Calculations on the cubic CaO(100)/rhombohedral BaGeF6(01-12) heterointerface, fit 2 with r2SCAN+rVV10 with HSE06 band edges yield a valence band discontinuity ΔE_v (positive if higher in the film) of 4.27 eV and a conduction band discontinuity ΔE_c (positive if higher in the film) of 1.02 eV.
Calculations on the cubic BaO(100)/tetragonal CaHBr(001) heterointerface with r2SCAN+rVV10 with HSE06 band edges yield a valence band discontinuity ΔE_v (positive if higher in the film) of 3.49 eV and a conduction band discontinuity ΔE_c (positive if higher in the film) of 1.56 eV.
With r2SCAN with hybrid band edges, we obtain for a-SiO2 on top of 4H-SiC (remark: a learned potential made the glass; this method failed a lab check: barrier for electrons) a conduction band discontinuity (insulator minus the semiconductor) of 3.17 eV. Experimentally, the interface of SiO2 with SiC (4H) has a conduction band offset of 2.7 eV (SiO2's edge is the higher).
Calculations on Im-3m Na(110) on P42/mnm IrO2(101) with r2SCAN+rVV10 yield a work of interfacial separation of 2.07 J m-2, a minimum interfacial distance of 2.20 Å and a contact potential V_c of -2.49 eV.
Calculations on orthorhombic Rb2SiAs2 (Ibam, orthorhombic) with evGW0 yield a computed band gap E_g of 2.36 eV.
With r2SCAN+rVV10, we obtain for hexagonal Mg(0001) grown on cubic Li(110) a work of interfacial separation of 1.18 J m-2, a minimum interfacial distance of 2.79 Å and a contact potential V_c of 0.598 eV.
With r2SCAN+rVV10, we obtain for cubic ScSb(100) grown on cubic Sr3BiN(110) (remark: this method failed a lab check: work of separation) a work of interfacial separation of 0.651 J m-2.
Calculations on tetragonal UFeAs2 (P4/nmm, tetragonal) with r²SCAN yield a crystal density of 9.78 g cm⁻³, a decomposition energy ΔE_d (compound minus competing phases) of -25 meV atom⁻¹, a cohesive energy per atom of 4.66 eV/atom and a N(E_F) of 0.23 per eV per atom.